Calculated properties

| Compound | Case | Theory | Remark | Peak total electron-impact ionisation cross-section [Å²] | Position of the maximum in the electron ionisation cross-section [eV] |
|---|---|---|---|---|---|
| gaseous Mo(CO)5(SMe2) | name: pentacarbonyl(dimethyl sulfide)molybdenum | binary-encounter-Bethe (BEB) theory on G0W0 levels//ωB97X-D3(BJ) | not checked against measurements | 31.6 | 80 |
| gaseous HfCp2 | name: bis(cyclopentadienyl)hafnium | binary-encounter-Bethe (BEB) theory on G0W0 levels//ωB97X-D3(BJ) | not checked against measurements; a ground state's spin is unsure | 31.4 | 66 |